C5H11Cl2N3 (space group P21) | r2SCAN+rVV10 | single-crystal elastic constant C11 25.6 GPa | single-crystal elastic constant C12 16.0 GPa | single-crystal elastic constant C13 16.1 GPa | single-crystal elastic constant C22 22.6 GPa | single-crystal elastic constant C23 10.6 GPa | single-crystal elastic constant C33 25.8 GPa
CuMg₄ (space group I4/m, #87) | r2SCAN meta-GGA | single-crystal elastic constant C11 68.5 GPa | single-crystal elastic constant C12 29.4 GPa | single-crystal elastic constant C13 38.4 GPa | single-crystal elastic constant C33 84.1 GPa | single-crystal elastic constant C44 46.4 GPa | single-crystal elastic constant C66 22.7 GPa